## amorphous phase of InGaZnO4 (270 K/ps quench), In atom (with a share of the trapped electrons; neighbours O at 2.17, 2.24, 2.25 and 2.55 Å; nearest metal In at 2.86 Å; 0.99 Å from the defect) at an O vacancy (charge 0; the missing O was bonded to 2 In and 1 Ga; nearest metals In at 1.0 Å, In at 2.2 Å, Ga at 2.9 Å, Ga at 3.4 Å and Zn at 3.7 Å)
r2SCAN results
remark: a learned potential made the glass; the structure isn't a minimum in HSE06
s-electron gain inside the atomic sphere vs. the same atom with no defect: 0.16